Compound  Space group  Method  Energy of formation [eV per atom]
LiLu5Ti2O12  P-1, No. 2  r2SCANh  -3.59